Calculated properties

amorphous InGaZnO4 of low density (4.75 g/cm³), In atom (neighbours O at 2.04, 2.06, 2.10 and 2.10 Å; nearest metal Zn at 3.03 Å; 4.46 Å from the defect) at an O vacancy (charge +1; the missing O was bonded to 2 In and 1 Ga; nearest metals In at 1.6 Å, Ga at 1.9 Å, Zn at 2.5 Å, In at 2.8 Å and Ga at 3.0 Å) | LAK on r2SCAN geometries (remark: a learned potential made the glass; this form is never the stable one in HSE06) | integrated s spin density within the atom's PAW sphere 0.003 electrons | atomic p spin population (PAW sphere) 0.004 electrons | d-orbital spin population in the atom's PAW sphere 0.001 electrons